DFT results

GST124 [R3m, #160], Pt<sub>Ge</sub> center, 1 in 4 by DFT-LDA (remark: doubtful) -> net spin moment of the cell 0.437 μB, largest spin moment on one atom 0.069 μB
Mg<sub>7</sub>ReP<sub>4</sub>N<sub>12</sub> [P1, #1], far pair by DFT-LDA -> net spin moment of the cell 6 μB, largest spin moment on one atom 1.995 μB
InGaN2 [Cc], Cd substituting for In (site 1 of 2), 1 in 12 by rev-vdW-DF2 (remark: doubtful) -> net spin moment of the cell 0.463 μB, largest spin moment on one atom 0.071 μB
chalcopyrite copper indium sulfide [I-42d, #122], Gd<sub>In</sub> center, 1 in 8 by MVS -> net spin moment of the cell 7 μB, largest spin moment on one atom 6.788 μB
RbMnO2 [P-1], neutral O vacancy (site 6 of 6), 24-atom cell by LDA+U (remark: not the ground state; doubtful: a missing or small moment may come from starting with too little spin, or none) -> net spin moment of the cell 24 μB, largest spin moment on one atom 4.358 μB
scheelite-type YVO4 [I41/a], Te substituting for V, 1 in 4 by revTPSS -> net spin moment of the cell 1 μB, largest spin moment on one atom 0.195 μB
ilmenite CdSnO3 [R-3], neutral Cd-on-Sn antisite, 40-atom cell by BEEF-vdW -> net spin moment of the cell 1.999 μB, largest spin moment on one atom 0.220 μB
CdZn<sub>2</sub>S<sub>3</sub> [P31m, #157], As<sub>S</sub> center (next to 2 Cd and 2 Zn), 1 in 18 by TM -> net spin moment of the cell 1 μB, largest spin moment on one atom 0.238 μB
Na<sub>3</sub>Ca<sub>3</sub>AlSb<sub>4</sub> [P6<sub>3</sub>mc, #186], neutral H<sub>i</sub> center, 44-atom cell by r²SCAN (remark: doubtful) -> net spin moment of the cell 0.499 μB, largest spin moment on one atom 0.024 μB
hexagonal YGaO<sub>3</sub> [P6<sub>3</sub>cm, #185], Be<sub>Ga</sub> center, 1 in 6 by r2SCAN+D3(BJ)-ATM -> net spin moment of the cell 1 μB, largest spin moment on one atom 0.595 μB
YNi<sub>3</sub>Cu<sub>2</sub> [P6/mmm, #191], Co<sub>Cu</sub> center, 1 in 12 by r²SCAN (remark: doubtful) -> net spin moment of the cell 4.124 μB
elpasolite Rb<sub>2</sub>NaNiF<sub>6</sub>, Pt<sub>Ni</sub> center, 1 in 4 by HSE (remark: doubtful: the run may have ended in a false, metastable or unconverged electronic or spin state) -> net spin moment of the cell 4 μB, largest spin moment on one atom 1.286 μB
orthorhombic perovskite zinc metagermanate, Si<sub>Zn</sub> center, 1 in 8 by HSE (remark: doubtful) -> net spin moment of the cell 0.500 μB, largest spin moment on one atom 0.178 μB
BaGdAuSe<sub>3</sub> [Cmcm, #63], neutral V<sub>Se</sub> center (next to 2 Au, 2 Ba and 2 Gd), 36-atom cell by HSE -> net spin moment of the cell 42 μB, largest spin moment on one atom 6.874 μB
ScSbO4 [C2/c], neutral Sc vacancy, 24-atom cell by DD-RSH-CAM -> net spin moment of the cell 3 μB, largest spin moment on one atom 0.748 μB
Mg2CdZnO4 [P4/mmm], neutral Cd vacancy, 32-atom cell by r²SCAN (remark: doubtful: the moment doesn't fit the electron count, so bands are partly filled on this k-mesh) -> net spin moment of the cell 1.532 μB, largest spin moment on one atom 0.298 μB
Fr<sub>2</sub>AsP<sub>2</sub> [Fmmm, #69], neutral V<sub>P</sub> center, 30-atom cell by r2SCAN+rVV10 -> net spin moment of the cell 1 μB, largest spin moment on one atom 0.229 μB
perovskite gadolinium scandate, Er<sub>Gd</sub> center, 1 in 8 by GGA-PBEsol -> net spin moment of the cell 52 μB, largest spin moment on one atom 6.774 μB
β-vanadium pentoxide, Ni<sub>V</sub> center (4-fold site), 1 in 8 by BEEF-vdW (remark: doubtful: it relaxed to a cell whose proportions differ from the given one's by over 8%) -> net spin moment of the cell 1 μB, largest spin moment on one atom 0.518 μB
NaAu<sub>3</sub>TiTe<sub>4</sub> [P-43m, #215], neutral V<sub>Ti</sub> center, 36-atom cell by HSE (remark: doubtful) -> net spin moment of the cell 2 μB
FGT [P6<sub>3</sub>/mmc, #194], neutral V<sub>Fe</sub> center (10-fold site), 36-atom cell by HSE06+D3(BJ) -> net spin moment of the cell 44.98 μB, largest spin moment on one atom 3.146 μB
NiBiAsO<sub>5</sub> [P-1, #2], Ag<sub>Ni</sub> center, 1 in 4 by PBEsol+U -> net spin moment of the cell 7 μB, largest spin moment on one atom 1.824 μB
AgRhF4 [Cmmm], Pd substituting for Rh, 12.5% Pd by r²SCAN -> net spin moment of the cell 1 μB, largest spin moment on one atom 0.813 μB
Sc<sub>2</sub>GeO<sub>5</sub> [C2/c, #15], neutral V<sub>Sc</sub> center (site 3 of 3), 48-atom cell by OFR2 -> net spin moment of the cell 3 μB, largest spin moment on one atom 0.692 μB
Ni<sub>2</sub>FeTaO<sub>6</sub> [R3, #146], N<sub>O</sub> center (site 1 of 2), 1 in 24 by r²SCAN -> net spin moment of the cell 19 μB, largest spin moment on one atom 3.955 μB
zirconium disulfide [P6<sub>3</sub>mc, #186], Sb<sub>Zr</sub> center, 1 in 8 by TASK (remark: doubtful: the moment doesn't fit the electron count, so bands are partly filled on this k-mesh) -> net spin moment of the cell 0.558 μB, largest spin moment on one atom 0.102 μB
In5Al3P8 [Cm], neutral In vacancy (site 3 of 5), 32-atom cell by GAM (remark: doubtful: the moment doesn't fit the electron count, so bands are partly filled on this k-mesh) -> net spin moment of the cell 1.226 μB, largest spin moment on one atom 0.346 μB
cubic Rb2TiF6 [Fm-3m], S substituting for F, 1 in 24 by GGA-PBEsol -> net spin moment of the cell 1 μB
zirconium germanate [I4<sub>1</sub>/a, #88], P<sub>Ge</sub> center, 1 in 10 by r2SCAN+rVV10 -> net spin moment of the cell 1 μB, largest spin moment on one atom 0.198 μB
Na2YScSe4 [P2/m], neutral Sc vacancy, 32-atom cell by r2SCAN+D3(BJ) (remark: doubtful: the moment doesn't fit the electron count, so bands are partly filled on this k-mesh) -> net spin moment of the cell 2 μB, largest spin moment on one atom 0.240 μB
KTaO3 [Cmmm], neutral Ta vacancy, 40-atom cell by GGA-PBEsol -> net spin moment of the cell 1 μB, largest spin moment on one atom 0.292 μB
NbVO<sub>5</sub> [Pnma, #62], Hf<sub>Nb</sub> center, 1 in 4 by SCAN+rVV10 (remark: doubtful) -> net spin moment of the cell 0.500 μB, largest spin moment on one atom 0.251 μB